Simulation summary

crystal	symmetry	case	theory	remark	result
wurtzite GaN	P63mc	iron atom occupying a gallium lattice site paired with a magnesium atom occupying a gallium lattice site, charge -1, Cs symmetry, local vibrational mode: the 3rd highest of 3, in a phonon gap	r2SCAN meta-GGA	its lab check passed, but had no case like this	isotope shift of the harmonic wavenumber (²⁶Mg in place of ²⁴Mg at the defect's Mg) -5.0 cm-1
cubic Y2O3	Ia-3	nitrogen atom occupying an oxygen lattice site paired with a silicon atom occupying an yttrium lattice site, charge 0, C1 symmetry, local vibrational mode: the 2nd highest of 4, mainly a stretch of O-Si	r2SCAN meta-GGA	its lab check passed, but had no case like this	isotope shift of the harmonic wavenumber (¹⁵N in place of ¹⁴N at the defect's N) -0.6 cm-1; isotope shift of the harmonic wavenumber (³⁰Si in place of ²⁸Si at the defect's Si) -4.0 cm-1; isotope shift of the harmonic wavenumber (¹⁸O in place of ¹⁶O at an O 1.72 Å from the defect's Si) -23.4 cm-1
2H-WSe2	P63/mmc	N on Se's site next to N on Se's site, 2H polytype, at the measured lattice, charge 0, Cs symmetry, local vibrational mode: the 2nd highest of 8, shared by the defect's N and N	r2SCAN meta-GGA	-	isotope shift of the harmonic wavenumber (¹⁵N in place of ¹⁴N at both of the defect's N) -19.2 cm-1
4H-SiC	P63mc	boron atom occupying a silicon lattice site paired with a scandium atom occupying a silicon lattice site, 4H polytype, charge -1, Cs symmetry, local vibrational mode: the 3rd highest of 4, in a phonon gap	r2SCAN meta-GGA	its lab check passed, but had no case like this	isotope shift of the harmonic wavenumber (¹⁰B in place of ¹¹B at the defect's B) 6.8 cm-1
ordered Hf0.5Zr0.5O2	Pc	carbon atom occupying an oxygen lattice site paired with a tantalum atom occupying a hafnium lattice site, polar orthorhombic phase, Hf and Zr in alternate (001) planes, charge +3, at a 3-fold site of O, C1 symmetry, local vibrational mode: the only one	r2SCAN meta-GGA	its lab check passed, but had no case like this	isotope shift of the harmonic wavenumber (¹³C in place of ¹²C at the defect's C) -30.2 cm-1
alpha-quartz GeO2	P3121	hydrogen in an interstitial position paired with hydrogen in an interstitial position, charge 0, C2 symmetry, local vibrational mode: the highest of 5, mainly a stretch of H-H	r2SCAN meta-GGA	-	isotope shift of the harmonic wavenumber (D in place of H at both of the defect's H) -1298.4 cm-1; harmonic H/D wavenumber ratio (D in place of H at both of the defect's H) 1.414
molybdenite (MoS2)	P63/mmc	chlorine atom occupying a sulfur lattice site paired with hydrogen in an interstitial position, 2H polytype, at the measured lattice, charge -1, Cs symmetry, local vibrational mode: the 3rd highest of 4	r2SCAN meta-GGA	-	isotope shift of the harmonic wavenumber (D in place of the defect's H) -228.3 cm-1; harmonic H/D wavenumber ratio (D in place of the defect's H) 1.394
m-HfO2	-	barium atom occupying a hafnium lattice site paired with a sulfur atom occupying an oxygen lattice site, charge +4, at a 3-fold site of O, C1 symmetry, local vibrational mode: the highest of 3, mainly a stretch of O-S	r2SCAN meta-GGA	its lab check passed, but had no case like this	isotope shift of the harmonic wavenumber (³⁴S in place of ³²S at the defect's S) -9.3 cm-1; isotope shift of the harmonic wavenumber (¹⁸O in place of ¹⁶O at an O 1.54 Å from the defect's S) -31.2 cm-1
c-In2O3	-	carbon atom occupying an oxygen lattice site paired with a tin atom occupying an indium lattice site, charge 0, C1 symmetry, local vibrational mode: the only one	r2SCAN meta-GGA	its lab check passed, but had no case like this	isotope shift of the harmonic wavenumber (¹³C in place of ¹²C at the defect's C) -26.1 cm-1
ZB GaAs	-	copper atom occupying a gallium lattice site paired with lithium in an interstitial position, charge -1, C3v symmetry, local vibrational mode: the 2nd highest of 2, 2-fold degenerate	r2SCAN meta-GGA	-	isotope shift of the harmonic wavenumber (⁶Li in place of ⁷Li at the defect's Li) 20.8 cm-1
hexagonal La2O3	P-3m1	silicon atom occupying a lanthanum lattice site paired with a silicon atom occupying a lanthanum lattice site, charge 0, C1 but nearly Cs symmetry, local vibrational mode: the 5th highest of 6, mainly a stretch of O-Si	r2SCAN meta-GGA	its lab check passed, but had no case like this	isotope shift of the harmonic wavenumber (³⁰Si in place of ²⁸Si at both of the defect's Si) -7.8 cm-1; isotope shift of the harmonic wavenumber (¹⁸O in place of ¹⁶O at an O 1.72 Å from the defect's Si) -22.9 cm-1
zinc-blende GaSb	-	vacant gallium site paired with hydrogen in an interstitial position, charge -2, C3v symmetry, local vibrational mode: the highest of 2, mainly a stretch of Sb-H	r2SCAN meta-GGA	-	isotope shift of the harmonic wavenumber (D in place of the defect's H) -554.6 cm-1; harmonic H/D wavenumber ratio (D in place of the defect's H) 1.408
rock-salt MgO	-	boron atom occupying a magnesium lattice site paired with a vacant oxygen site, charge +2, Cs symmetry, local vibrational mode: the 2nd highest of 4	r2SCAN meta-GGA	its lab check passed, but had no case like this	isotope shift of the harmonic wavenumber (¹⁰B in place of ¹¹B at the defect's B) 41.1 cm-1
α-Al2O3	R-3c	silicon atom occupying an aluminum lattice site paired with the oxygen self-interstitial, charge -1, C1 symmetry, local vibrational mode: the 2nd highest of 2, mostly of atoms other than the defect's Si and O	r2SCAN meta-GGA	its lab check passed, but had no case like this	isotope shift of the harmonic wavenumber (³⁰Si in place of ²⁸Si at the defect's Si) -1.0 cm-1; isotope shift of the harmonic wavenumber (¹⁸O in place of ¹⁶O at a nearby O) -23.6 cm-1
wurtzite ZnO	P63mc	lithium atom occupying a zinc lattice site paired with a silicon atom occupying a zinc lattice site, charge +1, Cs symmetry, local vibrational mode: the highest of 8 found about its light atoms, mainly a stretch of O-Si	r2SCAN meta-GGA	its lab check passed, but had no case like this; further local modes may be missing	isotope shift of the harmonic wavenumber (³⁰Si in place of ²⁸Si at the defect's Si) -12.5 cm-1; isotope shift of the harmonic wavenumber (¹⁸O in place of ¹⁶O at an O 1.64 Å from the defect's Si) -22.0 cm-1
zinc-blende InP	F-43m	N on P's site next to interstitial H, charge 0, C3v symmetry, local vibrational mode: the highest of 4, mainly a stretch of N-H	r2SCAN meta-GGA	-	isotope shift of the harmonic wavenumber (D in place of the defect's H) -822.9 cm-1; harmonic H/D wavenumber ratio (D in place of the defect's H) 1.369; isotope shift of the harmonic wavenumber (¹⁵N in place of ¹⁴N at the defect's N) -6.7 cm-1
monoclinic ZrO2	P21/c	Ge on Zr's site next to Si on Zr's site, charge +1, C1 symmetry, local vibrational mode: the 2nd highest of 3, mainly a stretch of O-Si	r2SCAN meta-GGA	its lab check passed, but had no case like this	isotope shift of the harmonic wavenumber (³⁰Si in place of ²⁸Si at the defect's Si) -5.8 cm-1; isotope shift of the harmonic wavenumber (¹⁸O in place of ¹⁶O at an O 1.64 Å from the defect's Si) -32.7 cm-1
wurtzite AlN	P63mc	Zr on Al's site next to interstitial N, charge +1, C1 but nearly Cs symmetry, local vibrational mode: the only one, mainly a stretch of N-N	r2SCAN meta-GGA	the structure changed as it relaxed	isotope shift of the harmonic wavenumber (¹⁵N in place of ¹⁴N at the defect's N) -20.2 cm-1; isotope shift of the harmonic wavenumber (¹⁵N in place of ¹⁴N at an N 1.35 Å from the defect's N) -22.4 cm-1
Ge-I	-	substitutional boron impurity paired with oxygen in an interstitial position, at the measured lattice, charge -1, C1 but nearly Cs symmetry, local vibrational mode: the highest of 5, shared by the defect's O and B	r2SCAN meta-GGA	-	isotope shift of the harmonic wavenumber (¹⁰B in place of ¹¹B at the defect's B) 26.6 cm-1; isotope shift of the harmonic wavenumber (¹⁸O in place of ¹⁶O at the defect's O) -33.5 cm-1